Computed values

1. orthorhombic BaCa<sub>2</sub>Zn<sub>4</sub> [Immm]: r2SCAN interband ε<sub>2</sub> at 3 eV 3.2, interband ε<sub>2</sub> at 5 eV 4.1